HSE06 hybrid DFT predicts that K2NiF4-type K2MgF4 has an E_form of -3.24 eV atom⁻¹.
r2SCAN meta-GGA predicts that TiMnSi (space group Pnma) has a maximum on-site magnetic moment of 2.90 μ_B, a saturation magnetisation μ_0M_s of 0.00 T, a magnitude of the spin polarisation of the Fermi-level density of states of 0.0 % and an energy gain of the FM state over the most stable alternative spin configuration of -81 meV per magnetic atom.
When La2NiO4 (orthorhombic Bmab, Cmce) is measured, the Néel temperature is 327 K (oxygen excess near zero, sample dependent). r2SCAN linear response, Monte Carlo gives HTT La2NiO4 a Néel temperature from linear-response theory of 265 K.
HSEsol predicts that K2AgPtCl6 (space group P21/c) has a theoretical minimum direct energy gap of 1.11 eV, a theoretical band-gap energy (incl. SOC) of 0.98 eV, a crystal density of 3.98 g cm⁻³ and an energy relative to competing phases of 68 meV atom⁻¹.
DFT (PBE) gives Sr3SeCl4 (space group P21/m) a magnetic moment per atom of 0.00 μB/atom.
r2SCAN+D3 predicts that strontium selenogallate (space group Ama2) has a V/N of 26.6 Å³/atom.
When LiBaF3 (Pm-3m) is measured, the band gap is 9.8 eV and the density is 5.237 g/cm³ (single crystal, 293 K, X-ray density). r2SCAN0 gives inverse perovskite lithium barium fluoride a theoretical minimum direct energy gap of 10.00 eV, a crystal density of 5.37 g cm⁻³ and an energy relative to competing phases of -17 meV atom⁻¹.
r2SCAN meta-GGA gives RhPtAs (space group Pnma) an E_form of -0.28 eV atom⁻¹.
DD-r2SCANH predicts that NaHPO3F (space group Cc) has an offset of the lowest direct gap above the band gap computed with DD-r²SCANH of 0.11 eV.
r2SCAN+U predicts that K5NiSi2O8 (space group Cc) has a maximum on-site magnetic moment of 0.80 μ_B, a saturation magnetisation μ_0M_s of 0.00 T and an energy gain of the FM state over the most stable alternative spin configuration of -4 meV per magnetic atom.
r2SCAN+rVV10 gives Ge2TeSe (space group R3m) a V/N of 25.0 Å³/atom.
r2SCAN meta-GGA predicts that Ni2Be12C3 (space group I4/mmm) has a magnetic moment per atom of 0.00 μB/atom.